AM05 gives AlN [Fm-3m] (-3.6% biaxial strain in the (001) plane, other dimensions held) a lowest ω_opt(Γ) (< 0 if imaginary) of 443.9 1/cm, a direction-averaged optical dielectric constant of 4.949, a directionally averaged long-wavelength refractive index of 2.225 and a birefringence Δn (n_e − n_o) of 0.039. Measurements on unstrained AlN (P63mc) find an electronic permittivity of 4.6. Measurements on unstrained AlN (wurtzite, P63mc) find a refractive index of 2.15 (300 K, infrared).